Simulation summary

## the reaction HCl* → Cl* + H* on Si-terminated tetragonal MoSi2(112) precovered with 9.7 F per nm², 1.24 nm² cell
optB88-vdW//rev-vdW-DF2 results
remark: the same calculation in rev-vdW-DF2 missed its lab check on clean surfaces' barriers; the surface itself rearranges; the layer rearranges into a higher form than its reference, and a lower one may exist; may include a further rebuilding of the surface
reverse activation barrier from the separately adsorbed products: 1.29 eV

## H loss from adsorbed SiH<sub>2</sub> to give SiH* and H* on the Co/Si termination of CoSi(100) in the presence of preadsorbed Si (12.8 atoms nm⁻²), slab area 1.17 × 10⁻¹⁴ cm² per cell
optB88-vdW//rev-vdW-DF2 results
remark: the same calculation in rev-vdW-DF2 missed its lab check on clean surfaces' barriers; the surface itself rearranges; the layer rearranges into a higher form than its reference, and a lower one may exist
reverse activation barrier from the separately adsorbed products: 0.50 eV

## surface reaction *HF → *F + *H on the Ir(211) surface already carrying 14.6 fluorine atoms per nm², slab area 1.09 × 10⁻¹⁴ cm² per cell
optB88-vdW//rev-vdW-DF2 results
remark: the same calculation in rev-vdW-DF2 missed its lab check on clean surfaces' barriers; the layer rearranges into a higher form than its reference, and a lower one may exist; the layer has a lower arrangement that the search missed; only an estimate, as no saddle converged
reverse activation barrier from the separately adsorbed products: 0.46 eV

## Si<sub>2</sub>H<sub>6</sub>* dissociation to SiH<sub>3</sub>SiH<sub>2</sub>* + H* on O/Ru(0001) with 5.9 O atoms/nm², slab area 1.02 × 10⁻¹⁴ cm² per cell
optB88-vdW//rev-vdW-DF2 results
remark: the same calculation in rev-vdW-DF2 missed its lab check on clean surfaces' barriers; an adsorbate has partly split
reverse activation barrier from the separately adsorbed products: 0.02 eV